First-principles data

LaYFe₁₀ in Pmmm, no. 47 by DFT-r2SCAN → La 5d PDOS at EF (states/eV/La atom) 0.56, La 4f PDOS at EF (states/eV/La atom) 0.051, Y 4d PDOS at EF (states/eV/Y atom) 0.43, Fe 3d PDOS at EF (states/eV/Fe atom) 0.66
HfFe₃Ge₂ in P6₃/mmc, no. 194 by DFT-r2SCAN → Hf 5d PDOS at EF (states/eV/Hf atom) 0.55, Fe 3d PDOS at EF (states/eV/Fe atom) 0.71, Ge 4s PDOS at EF (states/eV/Ge atom) 0.027, Ge 4p PDOS at EF (states/eV/Ge atom) 0.20
MgTiIrPt in I-4m2 by DFT-r2SCAN → Ti 3d PDOS at EF (states/eV/Ti atom) 0.49, Ir 5d PDOS at EF (states/eV/Ir atom) 0.17, Pt 5d PDOS at EF (states/eV/Pt atom) 0.12
VFe₄ in P4₂/m, no. 84 by DFT-r2SCAN → V 3d PDOS at EF (states/eV/V atom) 0.36, Fe 3d PDOS at EF (states/eV/Fe atom) 0.28
Sr₃Cu₄Au₂ in C2/m, no. 12 by DFT-r2SCAN → Sr 4d PDOS at EF (states/eV/Sr atom) 0.39, Cu 3d PDOS at EF (states/eV/Cu atom) 0.060, Au 5d PDOS at EF (states/eV/Au atom) 0.047
Ba₆Rh₂IBr₃ in C2/m, no. 12 by r2SCAN+rVV10 → Ba 5d PDOS at EF (states/eV/Ba atom) 0.79, Rh 4d PDOS at EF (states/eV/Rh atom) 0.14, I 5p PDOS at EF (states/eV/I atom) 0.035, Br 4p PDOS at EF (states/eV/Br atom) 0.066
Ba₃RhIn in C2/m, no. 12 by DFT-r2SCAN → Ba 5d PDOS at EF (states/eV/Ba atom) 0.43, Rh 4d PDOS at EF (states/eV/Rh atom) 0.11, In 5s PDOS at EF (states/eV/In atom) 0.009, In 5p PDOS at EF (states/eV/In atom) 0.62
Ba₈InAl₂ in Immm, no. 71 by DFT-r2SCAN → Ba 5d PDOS at EF (states/eV/Ba atom) 0.37, In 5s PDOS at EF (states/eV/In atom) 0.011, In 5p PDOS at EF (states/eV/In atom) 0.72, Al 3p PDOS at EF (states/eV/Al atom) 0.44